Simulation summary

r2SCAN, of the electrons alone, at long wavelengths gives Na2TiF6 (disodium hexafluorotitanate) [P321, No. 150] a birefringence magnitude of 0.011 and a refractive index of 1.443. Experiment gives it a refractive index of 1.412 (at 589 nm, least principal value).

HSE06, of the electrons alone, at long wavelengths gives K2PbO3 (potassium metaplumbate) [Cmc2_1, No. 36] a birefringence magnitude of 0.236 and a refractive index of 1.779.

r2SCAN, of the electrons alone, at long wavelengths gives trirutile lithium hexafluorotitanate a birefringence magnitude of 0.023 and a refractive index of 1.548.